Computed values

MACE-MPA-0 (machine-learned potential) run on CsCl-type MgLu finished: arithmetic mean of the Voigt and Reuss shear moduli = 23.32 GPa, E_Hill = 60.03 GPa, elastic stiffness coefficient c11 = 61.67 GPa, elastic stiffness coefficient c12 = 39.57 GPa, elastic stiffness coefficient c44 = 38.26 GPa, Poisson's ratio (Hill) = 0.287
LDA run on trigonal SnSi₃C₄ in P3m1, ε_biax = +3% in the (0001) plane finished: theoretical Eg = 1.32 eV
PBEsol run on SnPtSe₄, isolated sheet, strained -1.2% along both in-plane axes finished: theoretical Eg = 0.71 eV
PBEsol run on LiO₄Cl, isolated sheet finished: nearest-neighbor distance averaged over all atoms = 1.548 Å, vertical height h between the lowest and highest atoms = 1.695 Å, a-axis length = 4.257 Å, average of the 4 shortest interatomic distances from the Cl site = 1.455 Å
MACE-MPA-0 (machine-learned potential) run on trigonal PbSi₅C₃Ge₃ in P3m1, +2.25% strain applied along the [11̄00] axis finished: volume per atom = 17.2 Å³ per atom
LDA run on monoclinic Mg₂Zn₃O₅ in Cm, +1.5% strain applied along the [100] axis finished: theoretical Eg = 1.60 eV; vs experiment: Zn0.6Mg0.4O (alloy, wurtzite, P63mc): optical gap 4.35 eV (film, 298 K, direct-gap plot, excitonic edge, barrier layer, optical transmittance)
PBE+U run on monoclinic SrLaMn₄O₇ in P2₁ finished: highest spin moment of any atom = 4.500 μB
PBE run on Li2CrTe2 in P-4m2 finished: mean density of states in a window of roughly ±0.2 eV centred on EF = 0.410 states/eV per atom, spin polarisation in the vicinity of the Fermi level = 100 %, highest spin moment of any atom = 3.402 μB